DFT results

crystal, symmetry, method, mean distance between the strontium site and the 7 closest atoms [Å]
SrSi4O9, C2, r2SCAN meta-GGA, 2.586
SrAsPN4, Cc, r2SCAN meta-GGA, 2.732